{"formula": "Li₅Ca₂Mg₅C₆P₆", "sg": "No. 156", "xc": "DFT (r2SCAN)", "formation energy [eV per atom]": -0.70}